First-principles data

When an O atom (bonded to 3 In and 1 Zn; 3.24 Å from the defect) at interstitial H (charge -1; as a hydroxyl; nearest metals In at 2.5 Å, In at 2.6 Å, In at 2.6 Å, In at 2.7 Å and Zn at 3.4 Å) in a-In–Ga–Zn–O with cation ratio In:Ga:Zn = 5:1:3 is calculated with r2SCAN (remark: not checked against measurements; a learned potential made the glass; it may ionize in a larger cell; metals trap two of the electrons, and in HSE06 such forms are almost never as stable as charge +1; includes a lasting rearrangement of the glass; without the cell's charged background, about 0.2 eV higher per unit of positive charge; with the core hole its sign may differ), the initial-state O 1s binding-energy shift (relative to its element's mean in the defect-free film) is 0.19 eV and the initial-state O 1s binding-energy shift (relative to the same atom without the defect) is 0.50 eV.